Simulation summary

* CrCo2 (Cmcm): r²SCAN average Bader charge of Cr 0.64 e, average Bader charge of Co -0.32 e
* TaNbMn2 (Fm-3m): r²SCAN colour parameter L* 83, a* value -1, b* coordinate in CIELAB colour space 0.00, chroma (C*_ab) 1
* BaPdAl9 (P63/mmc): r²SCAN Ba 5p electron count per atom (filled states) 5.9, DOS-weighted average of E − E_F over occupied Ba 5p states -13.80 eV, Pd 4d electron count per atom (filled states) 9.3, DOS-weighted average of E − E_F over occupied Pd 4d states -5.01 eV, Al 3p electron count per atom (filled states) 2.2, DOS-weighted average of E − E_F over occupied Al 3p states -3.72 eV
* Y3NiAu (C2/m): r²SCAN magnetization M 0.07 Bohr magnetons per atom
* K2Pb2Se2S (C2/m): r2SCAN+rVV10 shifted to the HSE06 gap 589 nm refractive index for polarization 26° off the c-axis 2.56, refractive index for 589 nm light polarised parallel to the b-axis 2.89, n (λ = 589 nm, E at 50° to a) 3.76
* C4H8BNaO4 (C2/c): r2SCAN+rVV10 shifted to the HSE06 gap long-wavelength limit of the optical refractive index n_∞ 1.53, electronic contribution to the dielectric constant 2.33, n at 589 nm 1.54, static electronic birefringence 0.063, birefringence (λ = 589 nm) 0.065, ν_d 78
* Ba8As5S (I-4): r2SCAN+rVV10 modulus of elasticity in shear 18.4 GPa, Young's modulus 46.8 GPa, Poisson ratio 0.28, calculated density 5.21 g/cc, bulk modulus −V(∂P/∂V) 34.9 GPa, universal anisotropy factor A_U 0.42
* SrCu5P3 (Cmcm): r²SCAN Cu 3d electron count per atom (filled states) 9.7, DOS-weighted average of E − E_F over occupied Cu 3d states -3.48 eV, P 3p electron count per atom (filled states) 4.3, DOS-weighted average of E − E_F over occupied P 3p states -4.07 eV
* RbLuBeS3 (Cmcm): r²SCAN average Bader charge of Rb 0.84 e, average Bader charge of Lu 1.99 e, average Bader charge of Be 1.67 e, average Bader charge of S -1.50 e
* V4GeAsN2 (P-6m2): r²SCAN imaginary part of the dielectric constant due to interband transitions at 3 eV 13, imaginary part of the dielectric constant due to interband transitions at 5 eV 10
* La4RuPd (C2/c): r²SCAN average Bader charge of La 0.93 e, average Bader charge of Ru -1.93 e, average Bader charge of Pd -1.78 e
* Ti8VSb2 (Immm): r²SCAN vanadium electric field gradient (V_zz) 4.48 ×10²¹ V/m², vanadium electric field gradient (EFG) asymmetry parameter 0.97, magnitude of the V quadrupole coupling constant 5.63 MHz, highest V NQR frequency 1.08 MHz, antimony electric field gradient (V_zz) 5.16 ×10²¹ V/m², antimony electric field gradient (EFG) asymmetry parameter 0.68
* C13H9N5O2 (P-1): r2SCAN+rVV10 C 2p electron count per atom (filled states) 2.8, normalized first moment of the occupied C 2p projected density of states about the VBM -4.93 eV, H 1s electron count per atom (filled states) 0.7, normalized first moment of the occupied H 1s projected density of states about the VBM -6.01 eV, O 2p electron count per atom (filled states) 4.4, normalized first moment of the occupied O 2p projected density of states about the VBM -3.59 eV
* C10H20N4O4S (P-1): r2SCAN+rVV10 E_f -0.40 eV atom⁻¹
* Mn2TeSe3 (P-3m1): HSE calculated E_g 0.00 eV
* Sc2Fe3Ge (P63/mmc): r²SCAN E_f -0.39 eV atom⁻¹
* AgPdSe2 (R3m): r²SCAN ħω_p (intraband, unscreened) 3.95 eV, lowest bare plasma energy over all polarisations 3.84 eV, lowest plasmon frequency 16.62 eV, quasi-static Q_LSPR (−ε_1/ε_2) at 633 nm 0.01, solar-weighted absorptance of an optically thick sample 45 %, daylight transmittance of a 10 nm film 32 %
* Hf2WRu5B2 (P4/mbm): r²SCAN average Bader charge of Hf 1.76 e, average Bader charge of W 0.73 e, average Bader charge of Ru -0.70 e, average Bader charge of B -0.37 e
* silicon dioxide (SiO2) (Pnnm): r²SCAN electron density-of-states effective mass 0.57 m_e, effective density of states for electrons at T = 300 K 1.1e+19 cm⁻³, energy difference between the first and second conduction bands 1.81 eV, valence-band hole effective mass 3.9 m_e, hole density-of-states effective mass 6.4 m_e, N_v at 300 K 4.1e+20 cm⁻³
* Ti2ReHg (P4/mmm): r²SCAN absorption cross section per unit volume of a small sphere in water from 400 to 700 nm 8.5 μm²/μm³, absorption cross section per unit volume of a small sphere in water from 700 to 1350 nm 4.2 μm²/μm³
* BaSr2LaSe4 (P2/m): r2SCAN+rVV10 imaginary part of the dielectric constant due to interband transitions at 3 eV 0.21, imaginary part of the dielectric constant due to interband transitions at 5 eV 5.5
* BaSr2Al6 (P6/mmm): r²SCAN colour parameter L* 64, a* value 7, b* coordinate in CIELAB colour space -19, chroma (C*_ab) 20
* MnAlW2O8 (P-1): r2SCAN+U mean Bader basin volume V_Bader of Mn 9.3 Å^3, mean Bader basin volume V_Bader of Al 3.4 Å^3, mean Bader basin volume V_Bader of W 9.3 Å^3, mean Bader basin volume V_Bader of O 12.2 Å^3
* Ba2AuIn7 (P4mm): r²SCAN bare plasma frequency ω_pl 4.32 eV, r.m.s. Fermi speed 7.62 ×10⁵ m/s, resistivity–mean free path product (ρλ) 21.2 ×10⁻¹⁶ Ω m², ω_p,min 3.08 eV, largest principal value of ω_p 4.83 eV, resistivity × MFP along the best axis 17.0 ×10⁻¹⁶ Ω m²
* LaMn2B6 (Immm): r²SCAN nearest-neighbour spacing d(B–B) 1.77 angstrom, Mn–B nearest-neighbor distance 2.16 angstrom, La–B nearest-neighbor distance 2.88 angstrom
* Zr3WMn8 (P1): r²SCAN magnetization M 0.40 Bohr magnetons per atom
* AM-1 (Na2TiSi4O11·2H2O): r²SCAN O 2p electron count per atom (filled states) 5.1, normalized first moment of the occupied O 2p projected density of states about the VBM -2.57 eV
* SbP4O12 (P21): r²SCAN volume 13.1 Å³ per atom
* TiFeNi14 (P4/mmm): r²SCAN Ti 3d electron count per atom (filled states) 3.0, DOS-weighted average of E − E_F over occupied Ti 3d states -2.91 eV, Fe 3d electron count per atom (filled states) 6.5, DOS-weighted average of E − E_F over occupied Fe 3d states -3.69 eV, Ni 3d electron count per atom (filled states) 8.8, DOS-weighted average of E − E_F over occupied Ni 3d states -2.31 eV
* Sr2Al2Si3 (C2/m): r²SCAN density of electronic states at ε_F 0.36 per eV per atom
* PdAu2Ga8 (C2/m): r²SCAN calculated E_g^SOC 0.00 eV
* Ba2SrGa (Cmcm): r2SCAN+rVV10 ρλ along the worst axis 204 ×10⁻¹⁶ Ω m²